Computed values

When TaAuAg in No. 129 is calculated with PET-OMat-S (machine-learned potential), the elastic stiffness c11 is 198.0 GPa, the elastic stiffness c12 is 110.2 GPa, the elastic stiffness c13 is 102.4 GPa, the elastic stiffness c33 is 169.1 GPa and the elastic stiffness c44 is 27.31 GPa. When CoPdPt2N in No. 123 is calculated with DFT-PBEsol (remark: doubtful: the cell is unstable against strain in DFT), the elastic stiffness c11 is 353.6 GPa, the elastic stiffness c12 is 171.7 GPa, the elastic stiffness c13 is 193.0 GPa, the elastic stiffness c33 is 329.2 GPa and the elastic stiffness c44 is 59.39 GPa. We ran PET-MAD-S 1.6+D3(BJ) (machine-learned potential) on CsGeTlCl6 in No. 149 and found that its elastic stiffness c11 is 6.67 GPa, its elastic stiffness c12 is 34.87 GPa, its elastic stiffness c13 is 11.84 GPa, its elastic stiffness c33 is 16.46 GPa and its elastic stiffness c44 is 4.32 GPa. We ran SevenNet-l3i5 (machine-learned potential) on RuPtAgAl in No. 216 and found that its elastic stiffness c11 is 203.4 GPa, its elastic stiffness c12 is 204.6 GPa and its elastic stiffness c44 is 53.75 GPa. When Mo2Pt3Ni in P-6m2 is calculated with DFT-HSE06, the elastic stiffness c11 is 312.6 GPa, the elastic stiffness c12 is 314.0 GPa, the elastic stiffness c13 is 169.2 GPa, the elastic stiffness c33 is 489.3 GPa and the elastic stiffness c44 is 87.03 GPa. When Ti2PdAu in No. 225 is calculated with DFT-PBEsol (remark: doubtful: the cell is unstable against strain in DFT), the elastic stiffness c11 is 139.9 GPa, the elastic stiffness c12 is 178.5 GPa and the elastic stiffness c44 is 42.80 GPa. When PbAl4Sb4S in No. 160 is calculated with PET-OMat-S (machine-learned potential), the elastic stiffness c11 is 69.16 GPa, the elastic stiffness c12 is 35.99 GPa, the elastic stiffness c13 is 30.30 GPa, the elastic stiffness c33 is 77.08 GPa and the elastic stiffness c44 is -0.30 GPa. We ran DFT-PBEsol on BiTaSe4 in No. 88 (remark: doubtful: the cell is unstable against strain in DFT) and found that its elastic stiffness c11 is 85.01 GPa, its elastic stiffness c12 is 52.05 GPa, its elastic stiffness c13 is 42.57 GPa, its elastic stiffness c33 is 60.93 GPa and its elastic stiffness c44 is -0.44 GPa. When Cu3In4 in No. 166 is calculated with MACE-MPA-0 (machine-learned potential) (remark: doubtful: the cell is unstable against strain in DFT), the elastic stiffness c11 is 79.09 GPa, the elastic stiffness c12 is 67.31 GPa, the elastic stiffness c13 is 54.63 GPa, the elastic stiffness c33 is 83.68 GPa and the elastic stiffness c44 is 7.43 GPa. When Mo2NiGa in No. 216 is calculated with HSEsol, the elastic stiffness c11 is 224.6 GPa, the elastic stiffness c12 is 238.4 GPa and the elastic stiffness c44 is 84.35 GPa. When NaLaLiInCl6 in No. 146 is calculated with PET-OMAD-S (machine-learned potential), the elastic stiffness c11 is 7.69 GPa, the elastic stiffness c12 is 29.33 GPa, the elastic stiffness c13 is 10.86 GPa, the elastic stiffness c33 is 22.43 GPa, the elastic stiffness c44 is -5.92 GPa and the maximum zone-centre vibrational frequency of the computational cell is 232.6 cm^-1. We ran DFT-PBEsol on Sr3Sb2O8 in No. 166 (remark: doubtful: the cell is unstable against strain in DFT) and found that its elastic stiffness c11 is 110.0 GPa, its elastic stiffness c12 is 45.18 GPa, its elastic stiffness c13 is 66.70 GPa, its elastic stiffness c33 is 216.2 GPa and its elastic stiffness c44 is -31.35 GPa. We ran MACE-MPA-0 (machine-learned potential) on MgScIrSi in No. 216 and found that its elastic stiffness c11 is 154.4 GPa, its elastic stiffness c12 is 159.6 GPa and its elastic stiffness c44 is 40.51 GPa. When ordered CoS0.5Te0.5 in No. 115 is calculated with DFT-PBEsol (remark: doubtful: the cell is unstable against strain in DFT), the elastic stiffness c11 is 176.8 GPa, the elastic stiffness c12 is 147.5 GPa, the elastic stiffness c13 is 93.40 GPa, the elastic stiffness c33 is 115.2 GPa and the elastic stiffness c44 is -50.05 GPa. When MgZnGa in I4mm is calculated with MACE-MPA-0 (machine-learned potential), the elastic stiffness c11 is 42.81 GPa, the elastic stiffness c12 is 53.14 GPa, the elastic stiffness c13 is 44.17 GPa, the elastic stiffness c33 is 48.20 GPa and the elastic stiffness c44 is 15.44 GPa. We ran DFT-PBEsol on SrPdCd4 in No. 216 (remark: doubtful: the cell is unstable against strain in DFT) and found that its elastic stiffness c11 is 96.02 GPa, its elastic stiffness c12 is 49.26 GPa and its elastic stiffness c44 is -23.63 GPa.